According to hybrid DFT (HSE06), F substituting for Se in Cu2CdGeTe2Se2 (C2, No. 5) has a transition level (+/−) above E_v of 0.55 eV and a transition level (+/−) below E_c of 0.24 eV.

At the r2SCAN+rVV10 with HSE06 band edges level, In on the Na site in NaInSnS4 (I-4, No. 82) (remark: further charges may be stable) shows a double donor level (2+/+) above E_v of 1.59 eV, a double donor level (2+/+) below E_c of 1.59 eV, a donor level (+/0) above E_v of 1.77 eV and a donor level (+/0) below E_c of 1.40 eV.

According to hybrid DFT (HSE06), Tl on Pb's site in PbTeO3 (P41) has a transition level (+/−) above E_v of 1.36 eV and a transition level (+/−) below E_c of 2.46 eV.

According to hybrid DFT (HSE06), Ho substituting for Hg in wurtzite-stannite Cu2HgGeS4 (Pmn21, No. 31) (remark: 4f levels left out) has a donor level (+/0) above E_v of 1.18 eV and a donor level (+/0) below E_c of 0.01 eV.

According to r2SCAN with HSE06 band edges, a vacancy on the Te sublattice in Zn3TeS2 (Cc, No. 9) has a transition level (2+/0) above E_v of 1.23 eV and a transition level (2+/0) below E_c of 1.35 eV.

According to hybrid DFT (HSE06), W substituting for Ta in thoreaulite (SnTa2O6) has a donor level (+/0) above E_v of 1.79 eV, a donor level (+/0) below E_c of 1.24 eV, an acceptor level (0/−) above E_v of 2.17 eV and an acceptor level (0/−) below E_c of 0.86 eV.

At the hybrid DFT (HSE06) level, Pr on the Cs site in Cs3Pr2PmS6 (C2/m, No. 12) (at (0, 0, 0), Wyckoff 2a) (remark: 4f levels left out) shows a double donor level (2+/+) above E_v of 2.63 eV and a double donor level (2+/+) below E_c of 0.37 eV.

According to hybrid DFT (HSE06), Al on the N site in Li3AlN2 (lithium aluminum nitride) (Ia-3, No. 206) (crystallographic site 24d, x/a = 0.22, y/b = 0, z/c = 0.25) (remark: further charges may be stable) has a double acceptor level (−/2−) above E_v of 4.00 eV and a double acceptor level (−/2−) below E_c of 0.15 eV.

At the hybrid DFT (HSE06) level, S on Cd's site in Cd4Te3S (Pmn21) (site 2a at 0 0.83 0.46) shows a donor level (+/0) above E_v of 0.30 eV, a donor level (+/0) below E_c of 1.34 eV, a transition level (0/2−) above E_v of 1.21 eV and a transition level (0/2−) below E_c of 0.43 eV.

According to r2SCAN+rVV10 with HSE06 band edges, an interstitial H atom in MgZnTe2 (I-42d, No. 122) has a transition level (+/−) above E_v of 1.15 eV and a transition level (+/−) below E_c of 1.64 eV.

According to r2SCAN+rVV10 with HSE06 band edges, Sb substituting for Mo in ε-molybdenum(VI) oxide has a triple donor level (3+/2+) above E_v of 0.04 eV, a triple donor level (3+/2+) below E_c of 3.24 eV, a double donor level (2+/+) above E_v of 1.08 eV, a double donor level (2+/+) below E_c of 2.21 eV, a donor level (+/0) above E_v of 1.09 eV and a donor level (+/0) below E_c of 2.19 eV.

According to r2SCAN with HSE06 band edges, N vacancy in Ga3AlN4 (P-43m) has an acceptor level (0/−) above E_v of 3.56 eV and an acceptor level (0/−) below E_c of 0.07 eV.

At the r2SCAN with HSE06 band edges level, La on Sr's site in Sr2CaO3 (P-3m1) shows a donor level (+/0) above E_v of 4.84 eV and a donor level (+/0) below E_c of 0.03 eV.

According to r2SCAN with HSE06 band edges, Ta substituting for Hf in polar orthorhombic hafnia (Pca21, No. 29) (remark: further charges may be stable) has a donor level (+/0) above E_v of 4.60 eV, an acceptor level (0/−) above E_v of 4.93 eV, an acceptor level (0/−) below E_c of 1.15 eV, a transition level (−/3−) above E_v of 5.20 eV and a transition level (−/3−) below E_c of 0.88 eV.

At the hybrid DFT (HSE06) level, Hf on Zn's site in zinc-blende ZnSe (F-43m) (remark: further charges may be stable) shows a double donor level (2+/+) above E_v of 1.75 eV and a double donor level (2+/+) below E_c of 0.67 eV.

According to r2SCAN+rVV10 with HSE06 band edges, N substituting for Te in AgCuCdSiTe4 (I-4, No. 82) has an acceptor level (0/−) above E_v of 0.04 eV and an acceptor level (0/−) below E_c of 1.13 eV.

According to r2SCAN with HSE06 band edges, a vacancy on the Ru sublattice in LiMg2RuH7 (P63/mmc, No. 194) (remark: further charges may be stable) has a transition level (2+/0) above E_v of 2.81 eV, a transition level (2+/0) below E_c of 1.74 eV, a transition level (0/2−) above E_v of 3.53 eV and a transition level (0/2−) below E_c of 1.01 eV.

According to hybrid DFT (HSE06), an interstitial H atom in HgCdTe2 (Pmn21, No. 31) has a donor level (+/0) above E_v of 0.72 eV and a donor level (+/0) below E_c of 0.00 eV.

According to hybrid DFT (HSE06), N on O's site in Ga2GeO5 (Cmcm) (site 4c at 0 0.26 0.25) (remark: further charges may be stable) has a transition level (3+/−) above E_v of 1.67 eV and a transition level (3+/−) below E_c of 2.87 eV.

At the r2SCAN with HSE06 band edges level, an interstitial H atom in MgCdO2 (R-3m, No. 166) shows a donor level (+/0) above E_v of 2.92 eV and a donor level (+/0) below E_c of 0.02 eV.

At the r2SCAN+rVV10 with HSE06 band edges level, Te on Bi's site in Bi2WO4(TeO3)2 (C2/c) shows a transition level (+/3−) above E_v of 3.02 eV and a transition level (+/3−) below E_c of 0.88 eV.

According to hybrid DFT (HSE06), S substituting for N in B1 yttrium mononitride (remark: further charges may be stable) has a donor level (+/0) above E_v of 1.10 eV and a donor level (+/0) below E_c of 0.00 eV.

According to hybrid DFT (HSE06), the complex formed by Hf substituting for Al and a vacancy on the Al sublattice in theta-aluminum oxide (C2/m, No. 12) (remark: at or just beyond a band edge in HSE06) has a triple acceptor level (2−/3−) above E_v of 6.73 eV and a triple acceptor level (2−/3−) below E_c of -0.16 eV.

According to hybrid DFT (HSE06), a vacancy on the Mg sublattice in BaMg5As4 (P-3m1, No. 164) (2d (1/3, 2/3, z) with z = 0.66) (remark: further charges may be stable) has a transition level (4+/2−) above E_v of 0.05 eV and a transition level (4+/2−) below E_c of 1.33 eV.

At the DD-RSH-CAM level, interstitial H in YSi3N5 (P212121) shows a transition level (+/−) above E_v of 3.72 eV and a transition level (+/−) below E_c of 2.18 eV.

At the r2SCAN with HSE06 band edges level, Zn on the Ga site in AgZn2GaO4 (I-42m, No. 121) shows an acceptor level (0/−) above E_v of 1.05 eV and an acceptor level (0/−) below E_c of 0.59 eV.

According to r2SCAN+rVV10 with HSE06 band edges, a vacancy on the Hg sublattice in HgCd2S3 (Cmc21, No. 36) (remark: further charges may be stable) has a transition level (2+/0) above E_v of 0.55 eV, a transition level (2+/0) below E_c of 1.07 eV, a double acceptor level (−/2−) above E_v of 0.78 eV and a double acceptor level (−/2−) below E_c of 0.84 eV.

At the DD-RSH-CAM level, O vacancy in monoclinic AlNbO4 (C2/m) (site 4i at 0.14 0 0.03) (remark: further charges may be stable) shows a double donor level (2+/+) above E_v of 4.97 eV, a double donor level (2+/+) below E_c of 1.68 eV, a donor level (+/0) above E_v of 5.36 eV, a donor level (+/0) below E_c of 1.29 eV, an acceptor level (0/−) above E_v of 5.69 eV and an acceptor level (0/−) below E_c of 0.96 eV.

At the r2SCAN with HSE06 band edges level, a vacancy on the Al sublattice in TlAlGeS3 (P21/m, No. 11) (remark: further charges may be stable) shows an acceptor level (0/−) above E_v of 0.01 eV, an acceptor level (0/−) below E_c of 1.10 eV, a transition level (−/3−) above E_v of 0.14 eV and a transition level (−/3−) below E_c of 0.97 eV.

At the hybrid DFT (HSE06) level, N substituting for O in DyMoO4Cl (C2/m, No. 12) (Wyckoff position 8j (0.2, 0.31, 0.15)) (remark: 4f levels left out) shows a transition level (+/−) above E_v of 1.53 eV and a transition level (+/−) below E_c of 2.27 eV.

At the r2SCAN+rVV10 with HSE06 band edges level, the Te self-interstitial in wurtzite magnesium telluride shows a double donor level (2+/+) above E_v of 0.41 eV, a double donor level (2+/+) below E_c of 2.97 eV, a donor level (+/0) above E_v of 0.60 eV, a donor level (+/0) below E_c of 2.77 eV, a transition level (0/2−) above E_v of 2.37 eV and a transition level (0/2−) below E_c of 1.00 eV.

At the PBE0 level, Al on Zn's site next to N on O's site in InGaZnO4 (P2/m) (an ordered alloy) shows a donor level (+/0) above E_v of 1.72 eV.